1. Pt3BSi8P6 in P1, far pair: BEEF-vdW computed HOMO-LUMO gap 0.000 eV
2. In2Al3O8 in No. 12: MACE-MPA-0 (machine-learned potential) compression modulus 162 GPa
3. Ti3Ga2O in No. 213, Al_Ga, 1 in 8: GGA-PBEsol substitution energy 0.13 eV
4. ordered Cd0.5Hg0.5Se0.25Te0.75 in No. 115, Ag_Hg, 1 in 8: GGA-PBEsol substitution energy 0.52 eV